Calculated properties

r2SCAN and r2SCAN+rVV10 gives potassium lanthanum chloride (K2LaCl5) (Pnma, No. 62) a static relative permittivity of 6.9.

r2SCAN+U gives barium molybdenum oxide (Ba2Mo3O10) (C2/m, No. 12) (evaluated at temperature T = 300 K) a median mean free path of heat carriers of 8.8 nm, a median speed of heat-carrying phonons of 2.2 km s⁻¹ and a median relaxation time of heat-carrying phonons of 3.2 ps.

HSE06 + spin-orbit coupling predicts that electron carriers in lanthanum zirconium oxide (La2ZrO5) (Pnma, No. 62) has a largest ratio of power factor to scattering time at 300 K of 14 ×10¹⁰ W/(m K² s), a largest ratio of power factor to scattering time at 600 K of 25 ×10¹⁰ W/(m K² s) and a largest ratio of power factor to scattering time at 900 K of 30 ×10¹⁰ W/(m K² s).

r2SCAN + spin-orbit coupling gives mobile holes (h⁺) in zinc oxide (ZnO) (P63mc, No. 186) (remark: The undoped crystal's own electrons and holes change the coefficient by 10 μV/K or more up to 10¹⁸ per cm³ at 900 K, and the second set's often at heavier doping and lower temperature too. Those values hang on the gap, and on giving electrons and holes the same relaxation time. r2SCAN usually makes a gap too narrow. HSE06 gives these bands a gap of 2.42 eV) a thermopower at 600 K for a doping level of 1e+18 cm⁻³ of 743 μV/K, a thermopower at 600 K for a doping level of 1e+19 cm⁻³ of 545 μV/K, a thermopower at 600 K for a doping level of 1e+20 cm⁻³ of 349 μV/K and a thermopower at 600 K for a doping level of 1e+21 cm⁻³ of 170 μV/K.